Simulation summary

| compound | symmetry | system | theory | remark | substitutional energy [eV] |
|---|---|---|---|---|---|
| TaMn4Rh | F-43m | V substituting for Mn, 1 in 16 | DFT-LDA | doubtful: it includes the strain energy of another functional's geometry | -0.01 |